Compound; Symmetry; System; Method; Remark; Result
c-[CCCH₂CH₂CCH(O)CH₂CH₂]* + O* → c-[CCCH₂CH₂CH(O)CCHCH₂]* + OH* on Ir(211); -; -; rev-vdW-DF2; this method missed its lab check; Ea relative to separately adsorbed reactants 1.67 eV
amorphous WO₃ slab with a surface OH density of 4.1 per nm², modeling the native oxide on tungsten; -; inhibitor layer of bis(dimethylamino)dimethylsilane (bound by SiMe2(NMe2)2 + 2 H* → SiC4H13N* + C2H7N), 1.46 nm² cell, 0.7 molecules per nm²; r2SCAN+rVV10; "one patch of a glass that a learned potential made; the first product reacted further"; "A_vdW/A_surface, with A_vdW the area covered by the molecules' van der Waals spheres 0.27; largest opening diameter 8.2 Å; mean height of the topmost atoms of the molecules above the surface 3.1 Å"
a-InGaZnO₄ with 6.9 OH/nm²; -; "reaction O-H* + O-Zr(NMe2)3* → (O)2Zr(NMe2)2* + HNMe2 (later ligand exchange; following O-H* + Zr(NMe2)4 → O-Zr(NMe2)3* + HNMe2; the grafted Zr is bonded to one O and one OH of the surface), 1.16 nm² cell"; HSE06-D3(BJ)//r2SCAN+rVV10; "r2SCAN+rVV10 missed its lab check on barriers; a lower path may exist; may be largely strain; one patch of a glass that a learned potential made; other bonds change too; the saddle may be that of another motion"; "backward barrier from the adsorbed products 0.78 eV; maximum uphill energy along the full pathway through desorption, from any state to any later one 0.89 eV"
AlN; P6₃mc; ordered alloy with Mg substituting for 1 of 8 Al atoms, wurtzite structure, neutral Al7MgN8 cell of symmetry P3m1, in shear on (10-10) along [-12-10], other stresses relaxed; DFT-PBEsol; -; "shear component of the Cauchy stress at an imposed shear strain of 20% 12.3 GPa; shear component of the Cauchy stress at an imposed shear strain of 21% 12.2 GPa; shear component of the Cauchy stress at an imposed shear strain of 22.8% 11.9 GPa; shear component of the Cauchy stress at an imposed shear strain of 24.5% 10.9 GPa"
reaction MoCp(CO)2* → Mo(CO)2* + (Cp)* on Mo(110) precovered with 11.4 O per nm²; -; 1.75 nm² cell; rev-vdW-DF2; "this method missed its lab check on clean surfaces' barriers; the layer has a lower arrangement that the search missed; the barrier may be far too high, as the path may not begin at the reactant's lowest pose"; forward activation barrier from the adsorbed reactant 4.07 eV
gas-phase reaction [GaF3]2 → 2 GaF3; -; -; a collision-limit estimate on r2SCAN-D4//PBE0-D3(BJ); not checked against measurements; "maximum possible log10 k∞ at 200 °C, k∞ in s⁻¹ -1.1; maximum possible log10 k∞ at 300 °C, k∞ in s⁻¹ 2.2; maximum possible log10 k∞ at 400 °C, k∞ in s⁻¹ 4.6"
antipolar Pbca-Hf₀.₅Zr₀.₅O₂ with 6.25% of the host cations replaced by chromium and 1.56% of the oxygen sites left vacant to compensate; -; stress-free, one quasi-random Hf15Zr15Cr2O63 cell; r2SCAN+rVV10; -; "volume per cation site 32.99 Å3; net spin moment per supercell from a spin-parallel start 6 μ_B"
gaseous ZnMe(NSi2H6); -; name: (disilylamido)(methyl)zinc; ωB97M-V//ωB97X-D3(BJ); not checked against measurements; "vertical ionization energy 9.25 eV; AIE 8.72 eV; EA_ad 0.15 eV; vertical photodetachment energy of the anion 1.35 eV"